Simulation summary

crystal & space group & method & remark & result \\
\hline
Cd$_{4}$ZnTe$_{5}$ & I-4m2 & GGA-PBEsol & - & lowest zone-centre optic mode frequency (negative when imaginary) 29.56 cm-1 \\
MoCu$_{3}$ & P6$_{3}$/mmc & GGA-PBEsol & - & electronic density of states near the Fermi level (within about 0.2 eV) 0.778 states/eV per atom \\
RbCsPb$_{2}$As$_{2}$ & C2/m & GGA-PBEsol & doubtful: it relaxed to a cell whose proportions differ from the given one's by over 8% & bulk modulus K 25 GPa \\
Sc$_{2}$InAl$_{2}$GaN$_{6}$ & Pm & GGA-PBEsol & - & ΔH$_{f}$ -1.03 eV/atom \\